First-principles data

Task: estimate the LAK on r²SCAN geometries result for an H atom (of a hydroxyl; nearest O at 1.000 and 1.59 Å; its O has Zn at 1.97 Å (which has 5 O), Zn at 2.00 Å (4 O), Zn at 2.02 Å (4 O)) at interstitial H (charge -1; as a hydroxyl; nearest metals Zn at 2.2 Å, Zn at 2.4 Å, Zn at 2.5 Å, Zn at 2.5 Å and Zn at 2.6 Å) in non-crystalline In-Zn oxide of metal composition In:Zn = 1:3 (remark: such values missed their lab check, which had only other elements; a learned potential made the glass; it may ionize in a larger cell; metals trap two of the electrons, and in HSE06 such forms are almost never as stable as charge +1).
Answer: nuclear quadrupole coupling constant C_Q of ²H 0.181 MHz and electric-field-gradient (EFG) asymmetry η 0.06

Task: estimate the HSE06 on r²SCAN geometries result for an H atom (of a hydroxyl; nearest O at 0.968 and 2.46 Å; its O has In at 2.10 Å (which has 6 O), Zn at 2.11 Å (4 O), Zn at 2.43 Å (5 O)) at interstitial H (charge +1; as a hydroxyl; nearest metals Zn at 2.5 Å, In at 2.6 Å, Zn at 2.6 Å, Zn at 2.6 Å and In at 3.0 Å) in non-crystalline In-Zn oxide of metal composition In:Zn = 1:2 (remark: such values missed their lab check, which had only other elements; a learned potential made the glass; includes a lasting rearrangement of the glass).
Answer: nuclear quadrupole coupling constant C_Q of ²H 0.300 MHz and electric-field-gradient (EFG) asymmetry η 0.04

Task: estimate the r²SCAN result for an H atom (of a hydroxyl; nearest O at 0.983 and 1.85 Å; its O has Zn at 1.98 Å (which has 4 O), Zn at 2.15 Å (5 O), In at 2.33 Å (6 O)) at interstitial H (charge +1; as a hydroxyl; nearest metals Zn at 2.4 Å, Zn at 2.4 Å, Zn at 2.5 Å, In at 2.8 Å and Ga at 2.8 Å) in a-In–Ga–Zn–O with cation ratio In:Ga:Zn = 1:3:6 (remark: such values missed their lab check, which had only other elements; a learned potential made the glass; includes a lasting rearrangement of the glass).
Answer: nuclear quadrupole coupling constant C_Q of ²H 0.238 MHz and electric-field-gradient (EFG) asymmetry η 0.05

Task: estimate the HSE06 on r²SCAN geometries result for an H atom (neighbours Ga at 1.55 Å (which has 3 O), Zn at 2.23 Å (4 O); nearest O at 2.51 and 2.66 Å) at interstitial H (charge -1; as H on metal; nearest metals Ga at 1.6 Å, Zn at 2.2 Å, Zn at 2.8 Å, Ga at 2.9 Å and Ga at 3.0 Å) in amorphous Ga-Zn oxide (Ga:Zn = 5:1) (remark: such values missed their lab check, which had only other elements; a learned potential made the glass; usually not the lowest form at this charge).
Answer: nuclear quadrupole coupling constant C_Q of ²H 0.082 MHz and electric-field-gradient (EFG) asymmetry η 0.03